According to MACE-MPA-0 (machine-learned potential), Cr₂MoMn (space group R-3m) has an average volume per atom of 13 Å³/atom.